When a pair made of a Si dopant on a Hf site and Li in an interstitial position in m-hafnium(IV) oxide is calculated with DFT-HSE06, the transition level (+/-) above Ev is 4.56 eV and the transition level (+/-) below Ec is 1.13 eV.
We ran DD-RSH-CAM on a Li dopant on a Sn site in orthorhombic stannous selenide (space group Pnma) and found that its acceptor level (0/-) above Ev is 0.00 eV and its acceptor level (0/-) below Ec is 0.97 eV.
We ran DFT-HSE06 on a S dopant on a N site in N12OP6Zn4 (space group I-43m) and found that its donor level (+/0) above Ev is 3.92 eV, its donor level (+/0) below Ec is 0.71 eV, its acceptor level (0/-) above Ev is 3.92 eV and its acceptor level (0/-) below Ec is 0.71 eV.
We ran r2SCAN with HSE06 band edges on a Sb dopant on a Ge site in ordered AgSn0.5Ge0.5S2 (space group Pmn2_1) and found that its transition level (+/-) above Ev is 1.19 eV and its transition level (+/-) below Ec is 1.01 eV.
We ran DFT-r2SCAN on a pair made of a C dopant on an O site and H in an interstitial position in bixbyite diindium trioxide (remark: C_O–H_i(+7) may not be converged; the host may rearrange around C_O–H_i(+5); C_O–H_i(+5) may not be converged) and found that its transition level (7+/5+) above Ev is 0.16 eV.
When a Pr dopant on a Zn site in ordered Mg0.5Zn0.5Se (space group Pmn2_1) is calculated with r2SCAN+rVV10 with HSE06 band edges (remark: 4f levels left out), the donor level (+/0) above Ev is 2.94 eV and the donor level (+/0) below Ec is 0.04 eV.
When Cl on O's site in C6H4CsNO3 (space group P21/c) (site 4e at 0.14 0.49 0.16) is calculated with DFT-HSE06, the donor level (+/0) above Ev is 1.90 eV, the donor level (+/0) below Ec is 1.87 eV, the acceptor level (0/-) above Ev is 3.75 eV and the acceptor level (0/-) below Ec is 0.03 eV.
When Al vacancy in Sr3AlAs3 (space group Cmce) is calculated with DFT-HSE06 (remark: further charges may be stable), the transition level (3+/+) above Ev is 0.29 eV, the transition level (3+/+) below Ec is 1.30 eV, the transition level (+/2-) above Ev is 0.58 eV, the transition level (+/2-) below Ec is 1.00 eV, the triple acceptor level (2-/3-) above Ev is 0.69 eV and the triple acceptor level (2-/3-) below Ec is 0.90 eV.
When an O-on-Sb antisite defect in LaOSbZn (space group P4/nmm) is calculated with r2SCAN with HSE06 band edges, the acceptor level (0/-) above Ev is 0.01 eV and the acceptor level (0/-) below Ec is 0.57 eV.
We ran PBE0 on a pair made of a S dopant on an O site and a native O interstitial in monoclinic gallium sesquioxide (remark: S_O–O_i(+4) can rearrange into a lower defect; S_O–O_i(+4) may not be converged; S_O–O_i(+2) has rearranged away from the named sites; the host may rearrange around S_O–O_i(+4)) and found that its transition level (4+/2+) above Ev is 0.72 eV.
We ran DD-RSH-CAM on a Sc dopant on a Mo site in 2H-moly disulfide (space group P6_3/mmc) (remark: further charges may be stable) and found that its acceptor level (0/-) above Ev is 0.12 eV, its acceptor level (0/-) below Ec is 1.35 eV, its double acceptor level (-/2-) above Ev is 0.96 eV and its double acceptor level (-/2-) below Ec is 0.51 eV.
We ran DD-RSH-CAM on H in an interstitial position in GaSc3Te6 (space group Cmc2_1) and found that its transition level (+/-) above Ev is 0.31 eV and its transition level (+/-) below Ec is 0.75 eV.
When a C dopant on a P site in AsPSnZn (space group I2_12_12_1) is calculated with DFT-HSE06, the acceptor level (0/-) above Ev is 0.02 eV and the acceptor level (0/-) below Ec is 1.12 eV.
When Sr on Hf's site next to Y on Zr's site in HfZrO4 (space group Pc) (an ordered alloy) is calculated with PBE0, the transition level (-/3-) above Ev is 1.75 eV.
We ran DFT-HSE06 on a Ba monovacancy in BaHf2O5 (space group C2/m) (crystallographic site 2a located at 0, 0, 0) (remark: further charges may be stable) and found that its double donor level (2+/+) above Ev is 0.42 eV, its double donor level (2+/+) below Ec is 4.69 eV, its transition level (+/2-) above Ev is 0.85 eV and its transition level (+/2-) below Ec is 4.26 eV.
We ran DD-RSH-CAM on a Li dopant on a Zn site in cubic spinel zinc aluminum sulfide and found that its transition level (+/-) above Ev is 0.79 eV and its transition level (+/-) below Ec is 3.07 eV.
When Pm on In's site in ScInS2 (space group R-3m) is calculated with DFT-HSE06 (remark: further charges may be stable; 4f levels left out), the double donor level (2+/+) above Ev is 0.82 eV, the double donor level (2+/+) below Ec is 0.01 eV, the donor level (+/0) above Ev is 0.83 eV and the donor level (+/0) below Ec is 0.00 eV.
We ran DFT-HSE06 on a pair made of a Ga dopant on a Zr site and a Ta dopant on a Zr site in monoclinic zirconium(IV) oxide (remark: some electrons of Ga_Zr–Ta_Zr(-3) may be the host's own) and found that its transition level (-/3-) above Ev is 5.17 eV and its transition level (-/3-) below Ec is 0.03 eV.
When F on O's site next to Sn on Zn's site in wurtzite ZnO (space group P63mc) is calculated with PBE0, the transition level (3+/+) above Ev is 1.79 eV.
When H in an interstitial position in LiO2Rb5Te (space group P4/mmm) is calculated with DFT-HSE06, the donor level (+/0) above Ev is 1.85 eV, the donor level (+/0) below Ec is 0.10 eV, the acceptor level (0/-) above Ev is 1.92 eV and the acceptor level (0/-) below Ec is 0.03 eV.
When Li in an interstitial position in cotunnite-type calcium difluoride is calculated with DD-RSH-CAM (remark: further charges may be stable), the donor level (+/0) above Ev is 12.07 eV and the donor level (+/0) below Ec is 1.56 eV.
We ran DFT-HSE06 on Cl on S's site in Ag3NbS4 (space group P-43m) and found that its donor level (+/0) above Ev is 1.33 eV, its donor level (+/0) below Ec is 1.23 eV, its acceptor level (0/-) above Ev is 1.83 eV and its acceptor level (0/-) below Ec is 0.73 eV.
We ran DFT-HSE06 on an Al monovacancy in ordered Ga0.5Al0.5P (space group R3m) and found that its transition level (3+/+) above Ev is 0.69 eV, its transition level (3+/+) below Ec is 1.57 eV, its triple acceptor level (2-/3-) above Ev is 1.50 eV and its triple acceptor level (2-/3-) below Ec is 0.76 eV.
When a Pm dopant on a Cd site in AlCdSbTe (space group R3m) is calculated with DFT-HSE06 (remark: further charges may be stable; 4f levels left out), the transition level (+/-) above Ev is 1.73 eV and the transition level (+/-) below Ec is 0.04 eV.